First-principles data

formula & space group & theory & largest atom-resolved magnetic moment [μB] & Js [T] & absolute spin polarisation at the Fermi level [%] & energetic preference for ferromagnetism over the lowest-lying alternative ordering [meV per magnetic atom] \\
\hline
chromium iridium nitride Cr3IrN & P-4m2, #115 & DFT-PBEsol & 0.74 & 0.07 & 16 & 20 \\